{"formula": "ZrSiC2", "sg": "P3m1", "case": "-1% biaxial strain in the (0001) plane", "xc": "LDA", "volume [Å³/atom]": 13}
{"formula": "monoclinic HfVNb2N4", "sg": "P2/m, No. 10", "xc": "r2SCAN+rVV10", "remark": "doubtful: the run may have ended in a false, metastable or unconverged electronic or spin state", "density of states within about 0.2 eV of the Fermi level [states/eV per atom]": 0.526, "largest spin moment on one atom [μB]": 0.036}
{"formula": "cubic TiSiO4", "sg": "F-43m, No. 216", "xc": "rigid-ion Morse (force field)", "volume [Å³/atom]": 20}
{"formula": "Pb2CuTeO6", "sg": "I4/m", "case": "-1% biaxial strain in the (001) plane", "xc": "PBE+U", "hole mass (harmonic mean over directions) [m_e]": 0.677, "largest spin moment on one atom [μB]": 0.708}
{"formula": "trigonal Al3AsSb2", "sg": "P3m1, No. 156", "xc": "PBEsol", "remark": "doubtful: the gap is so narrow that the bands may be inverted", "hole mass (harmonic mean over directions) [m_e]": 0.235}
{"formula": "trigonal Ga2AlP3", "sg": "P3m1, No. 156", "xc": "PBE", "remark": "without LO-TO splitting", "top optical phonon [cm-1]": 430}
{"formula": "monoclinic Ti3NiSi4", "sg": "Pm, No. 6", "case": "under biaxial strain of +1% in the (001) plane", "xc": "PBEsol", "density of states within about 0.2 eV of the Fermi level [states/eV per atom]": 0.490, "energy relative to the unstrained cell [meV/atom]": 1.051, "mean in-plane stress, positive in tension [GPa]": 1.139}
{"formula": "trigonal MoSeTe", "sg": "P-3m1, No. 164", "case": "-3.6% biaxial (0001) strain at constant perpendicular cell length", "xc": "PET-OMAD-S+D3(BJ) (machine-learned potential)", "remark": "without LO-TO splitting", "top optical phonon [cm-1]": 343}